| formula | symmetry | theory | remark | energy of mixing ΔE<sub>mix</sub> (reference states: InAl<sub>3</sub>Sb<sub>4</sub> and InAl<sub>3</sub>As<sub>4</sub>, both in space group Cm) [meV per atom] |
|---|---|---|---|---|
| ordered In<sub>0.25</sub>Al<sub>0.75</sub>Sb<sub>0.75</sub>As<sub>0.25</sub> | P1 | DFT-LDA | doubtful: it includes the strain energy of another functional's geometry | 17.48 |